r2SCAN+rVV10 run on SrTiO3 (amorphous), reaction Ti-O + H2O → Ti-OH + H-O of one molecule with one Ti-O bond, at one 1.83 Å bond picked as typical, with the attacked Ti bonded to 5 O, and the leaving O to 2 Ti and 2 Sr at angles of 90°, 94° and 129° to the bond, with the molecule beside it, before it reacts (remark: a learned potential made the glass; other bonds change too) finished: Bader atomic charge Q of the attacked titanium centre = 2.21 e, Bader charge on the leaving O atom = -1.30 e, atoms-in-molecules (AIM) net charge of the molecule's oxygen = -1.39 e, transferred-H Bader charge = 0.65 e
r2SCAN+rVV10 run on wurtzite-type Ga0.75Sc0.25N with lutetium substituted on 2.08% of the cation sites, zero stress, single Ga35Sc12LuN48 SQS, lowest-energy unconstrained switching path found, 48 f.u. reversed finished: volume per cation site at the transition state = 24.57 Å^3, transition-state c/a ratio = 1.578, calculated bandgap energy (at the transition state) = 2.46 eV
B2GP-PLYP-D3(BJ)//ωB97X-D3(BJ) run on gaseous SnH2(NH3), name: amminedihydridotin (remark: not checked against measurements) finished: IP_vert = 7.74 eV, adiabatic ionization energy = 7.28 eV, adiabatic electron affinity (anion is a weakly bound complex of fragments) = 0.51 eV, vertical photodetachment energy of the anion (loosely associated fragments) = 1.32 eV
optB88-vdW//rev-vdW-DF2 run on decomposition of the TaCl adsorbate to Ta and Cl adatoms on aluminum-terminated Al3Ta(110) (remark: this method puts whole depositions too far uphill) finished: reaction energy for separately adsorbed reactants and products = 0.77 eV
ωB97X-D3(BJ) run on the gas-phase silylation CoCp2 + SiH4 → Co(SiH3)Cp + CpH finished: newly formed Co–Si bond distance in product 1 = 2.38 Å, BO_Mayer(Co–Si) of the new bond in product 1 = 0.96, Hirshfeld atomic charge of cobalt in product 1 = 0.26 e, new H–C bond length in the second product = 1.11 Å, Mayer bond order of the second product's new hydrogen–carbon bond = 0.92
r2SCAN run on amorphous Ga-Zn oxide (Ga:Zn = 1:2), O atom (bonded to 1 Ga and 3 Zn at 1.83 to 2.13 Å), defect-free, quenched sample 2 (remark: such values missed their lab check; a learned potential made the glass) finished: ¹⁷O NMR quadrupolar coupling parameter C_Q = 3.74 MHz, asymmetry parameter of the nuclear quadrupole interaction = 0.37
ωB97M-V/SMD//B3LYP-D4 run on the first transition state in the aqueous cleavage of the Mo-O bond of MoO2(OH)-OMoO2OH (a cluster model of MoO3) by HF, 3 further explicit waters, etchant at 1 mol/L, a path on which the metal first binds the new group; at this point: Mo-F forms and H transfer finished: Wiberg bond index (WBI) for the Mo-O bond to the departing group = 0.77, IAO atomic charge at the Mo centre = 1.93 e, IAO charge on the leaving O = -0.82 e, WBI(Mo–F, forming) = 0.17
r2SCAN run on amorphous oxide with a metal composition of In:Ga:Zn = 1:3:2, 11 non-hydroxyl O atoms (those within 4 Å of the defect) at interstitial H (charge -1; as a hydroxyl; nearest metals Ga at 2.4 Å, Zn at 2.5 Å, In at 3.1 Å, Ga at 3.4 Å and Zn at 3.7 Å) (remark: not checked against measurements; a learned potential made the glass; it may ionize in a larger cell; metals trap two of the electrons, and in HSE06 such forms are almost never as stable as charge +1; without the cell's charged background, about 0.2 eV higher per unit of positive charge) finished: average O 1s XPS binding-energy shift (initial-state approximation, referenced to the same atoms without the defect) = -0.03 eV
CCSD(T)//ωB97X-D3(BJ) run on removal of one fluorine atom from an isolated CF3CN molecule to leave CF2CN, parent molecule: trifluoroacetonitrile (remark: not checked against measurements) finished: bond cleavage energy at 0 K = 5.07 eV
optB88-vdW//r2SCAN+rVV10 run on clean tungsten (110) surface, HfI4 adsorbed on a full inhibitor layer of trimethoxy(propyl)silane (bound by Si(nPr)(OMe)3 → SiC5H13O2* + CH2O* + ½ H2; 2.0 per nm²), 1.48 nm² supercell (remark: not checked against measurements) finished: E_ads of the molecule (negative = bound) = -0.92 eV
rev-vdW-DF2 run on HfO2(-111) (monoclinic, hydroxylated, terminal OH 2.3/nm², bridging OH 2.3/nm²), band of the antisymmetric Hf-O stretch of O bonded to three Hf (mixed with the bend of OH bonded to two Hf; skeletal bend at Hf bonded to seven O; one mode per cell) at the reacting site after the step O-HfCl3* + H2O → O-HfCl2(OH)* + HCl (earlier: HfCl4 binds at O-H and loses Cl as HCl), cell area 1.3 nm² (remark: such values missed their lab check in r2SCAN+rVV10; the product may have lower forms) finished: harmonic wavenumber = 690 cm⁻¹
ωB97M-V/SMD//B3LYP-D4 run on the first intermediate in the aqueous cleavage of the Si-O bond of SiF3-OSi(OSiH3)3 (a cluster model of SiO2) by H3PO4, 3 further explicit waters, etchant at 1 mol/L, associative path; at this point: adduct finished: Wiberg bond index (WBI) for the Si-O bond to the departing group = 0.65, IAO atomic charge at the Si centre = 2.02 e, IAO charge on the leaving O = -1.00 e
LAK on r2SCAN geometries run on low-density non-crystalline InGaZnO4 (mass density 5.53 g/cm³), O atom (bonded to 2 In and 2 Ga at 1.87 to 2.55 Å), quenched sample no. 1, free of defects (remark: such values missed their lab check; a learned potential made the glass; the sign means little, as η is near 1) finished: ¹⁷O NMR quadrupolar coupling parameter C_Q = -2.04 MHz
r2SCAN+rVV10 run on fluorinated wurtzite ZnO(10-10) with 11.9 F/nm², reaction Zn(OiPr)2* → Zn vacancy + Zn(OiPr)2(g) at a top Zn atom (originally bonded to 4 F and 1 O), 1.34 nm² surface cell (remark: not checked against measurements; the surface is metastable, as it has a lower form) finished: energy required for desorption of the etch product = 3.66 eV
HSE06 ΔSCF on r2SCAN+rVV10 geometries run on β-Si3N4(0001) surface with 6.0 NH2 and 6.0 NH groups per nm², Si atom (in ClH7HfN3Si; bonded to 2 H, 2 N and Cl) of the adsorbed product of the step Hf-N-H* + SiH2Cl2 → Hf-N-SiH2Cl* + HCl (earlier: HfCl4 binds at N-H and loses Cl as HCl, then NH3 replaces the grafted group's Cl with NH2, releasing HCl (three times)), adsorbate coverage of 0.67 per nm² (remark: not checked against measurements; the product may have lower forms) finished: Si 2p3/2 core-level shift (CLS) referenced to Si with 2 H and 2 Cl neighbors in the free SiH2Cl2 molecule = -4.81 eV
r2SCAN-D4//PBE0-D3(BJ) run on the gas-phase reaction SbMe2(NHMe) → SbMe2 + NHMe (remark: not checked against measurements) finished: enthalpy of bond dissociation at 298 K = 224.4 kJ mol⁻¹